Sn2MnTi8 [Immm] by r2SCAN → electron occupation of the 5p subshell per tin atom 3.4, occupied Sn 5p band center relative to the Fermi level -3.20 eV
Al3PdRu2 [P4/mmm] by r2SCAN → electron occupation of the 4d subshell per ruthenium atom 7.7, occupied Ru 4d band center relative to the Fermi level -2.16 eV, electron occupation of the 4d subshell per palladium atom 9.3, occupied Pd 4d band center relative to the Fermi level -3.84 eV, electron occupation of the 3p subshell per aluminum atom 2.0, occupied Al 3p band center relative to the Fermi level -3.91 eV
MoPaO5 [C2/c] by r2SCAN → electron occupation of the 2p subshell per oxygen atom 4.7, occupied O 2p band center relative to the valence band maximum -4.58 eV
CoNiCuGe2 [Pmma] by r2SCAN → electron occupation of the 4s subshell per germanium atom 1.5, occupied Ge 4s band center relative to the Fermi level -9.47 eV, electron occupation of the 4p subshell per germanium atom 3.0, occupied Ge 4p band center relative to the Fermi level -4.30 eV
Au4In3Sn [I4/mmm] by r2SCAN → electron occupation of the 5d subshell per gold atom 9.6, occupied Au 5d band center relative to the Fermi level -4.76 eV, electron occupation of the 5s subshell per indium atom 1.5, occupied In 5s band center relative to the Fermi level -5.10 eV, electron occupation of the 5p subshell per indium atom 1.8, occupied In 5p band center relative to the Fermi level -3.76 eV
Te3Se [P4/mmm] by r²SCAN+rVV10 → electron occupation of the 5s subshell per tellurium atom 1.9, occupied Te 5s band center relative to the Fermi level -11.67 eV, electron occupation of the 5p subshell per tellurium atom 3.9, occupied Te 5p band center relative to the Fermi level -3.52 eV, electron occupation of the 4p subshell per selenium atom 4.2, occupied Se 4p band center relative to the Fermi level -3.41 eV
Tl3NaSb2Te6 [C2/m] by r²SCAN+rVV10 → electron occupation of the 6s subshell per thallium atom 1.7, occupied Tl 6s band center relative to the Fermi level -5.12 eV, electron occupation of the 6p subshell per thallium atom 1.4, electron occupation of the 5s subshell per antimony atom 1.9, occupied Sb 5s band center relative to the Fermi level -8.80 eV, electron occupation of the 5p subshell per antimony atom 2.7
AuPd2Sr [R-3m] by r2SCAN → electron occupation of the 4d subshell per palladium atom 9.5, occupied Pd 4d band center relative to the Fermi level -2.40 eV, electron occupation of the 5d subshell per gold atom 9.8, occupied Au 5d band center relative to the Fermi level -4.41 eV
AgY3O6 [P-1] by r2SCAN → electron occupation of the 4d subshell per silver atom 9.1, occupied Ag 4d band center relative to the valence band maximum -4.12 eV, electron occupation of the 4d subshell per yttrium atom 1.2, occupied Y 4d band center relative to the valence band maximum -2.21 eV, electron occupation of the 2p subshell per oxygen atom 4.9, occupied O 2p band center relative to the valence band maximum -1.68 eV
V4O9 [C2/m] by r²SCAN+U → electron occupation of the 3d subshell per vanadium atom 2.9, occupied V 3d band center relative to the valence band maximum -4.39 eV, electron occupation of the 2p subshell per oxygen atom 4.8, occupied O 2p band center relative to the valence band maximum -4.07 eV
In2Ni6C [Fm-3m] by r2SCAN → electron occupation of the 3d subshell per nickel atom 8.8, occupied Ni 3d band center relative to the Fermi level -2.08 eV, electron occupation of the 5s subshell per indium atom 1.2, occupied In 5s band center relative to the Fermi level -7.00 eV, electron occupation of the 5p subshell per indium atom 2.4, occupied In 5p band center relative to the Fermi level -4.13 eV
KW6O22P2 [Pm] by r²SCAN+U → electron occupation of the 3p subshell per potassium atom 6.0, occupied K 3p band center relative to the Fermi level -14.13 eV, electron occupation of the 5d subshell per tungsten atom 3.1, occupied W 5d band center relative to the Fermi level -6.60 eV, electron occupation of the 3p subshell per phosphorus atom 1.0, occupied P 3p band center relative to the Fermi level -8.25 eV
Bi2Ti3HfAs2 [P3m1] by r2SCAN → electron occupation of the 5d subshell per hafnium atom 3.2, occupied Hf 5d band center relative to the Fermi level -2.83 eV, electron occupation of the 3d subshell per titanium atom 3.0, occupied Ti 3d band center relative to the Fermi level -1.99 eV, electron occupation of the 6s subshell per bismuth atom 1.7, occupied Bi 6s band center relative to the Fermi level -11.26 eV
C16H19NO3 [P-1] by r²SCAN+rVV10 → electron occupation of the 2p subshell per carbon atom 2.8, occupied C 2p band center relative to the valence band maximum -4.80 eV, electron occupation of the 1s subshell per hydrogen atom 0.7, occupied H 1s band center relative to the valence band maximum -5.60 eV, electron occupation of the 2p subshell per oxygen atom 4.5, occupied O 2p band center relative to the valence band maximum -4.27 eV
InPt2Dy [P63/mmc] by r2SCAN → electron occupation of the 5d subshell per dysprosium atom 2.1, occupied Dy 5d band center relative to the Fermi level -2.94 eV, electron occupation of the 5d subshell per platinum atom 9.0, occupied Pt 5d band center relative to the Fermi level -3.28 eV, electron occupation of the 5s subshell per indium atom 1.2, occupied In 5s band center relative to the Fermi level -6.32 eV
CuSmSb2 [P4/nmm] by r2SCAN → electron occupation of the 5p subshell per antimony atom 3.6, occupied Sb 5p band center relative to the Fermi level -3.10 eV